DFT results

Pb5HgSSe5 in R3 by M05-2X => calculated min. direct gap 4.122 eV
C6H12N3OP in R3m, at 4 GPa by HSE06+D3 => calculated min. direct gap 5.648 eV, directionally averaged hole effective mass (harmonic mean) 1.779 m0